DFT (PBEsol) gives orthorhombic AgAl6Nb4Si3Zn2 (Pmm2, #25) a mean interatomic distance between silver and its 12 nearest neighbouring atoms of 2.828 angstrom.